First-principles data

crystal; symmetry; functional; field gradient Vzz (K) [×10²¹ V/m²]; field gradient's asymmetry (K); quadrupole coupling size (K) [MHz]; highest NQR line (K) [MHz]; field gradient Vzz (Li) [×10²¹ V/m²]; field gradient's asymmetry (Li)
K2LiIn3I6; C2/m; r²SCAN+rVV10; 0.36; 0.94; 0.520; 0.296; 0.058; 0.13